CdCs$_3$I$_5$ (space group I4/mcm, tetragonal)
functional: r2SCAN+rVV10
magnetic moment: 0.00 μ_B/atom

PbIn (space group P-6m2, hexagonal)
functional: r2SCAN
magnetic moment: 0.00 μ_B/atom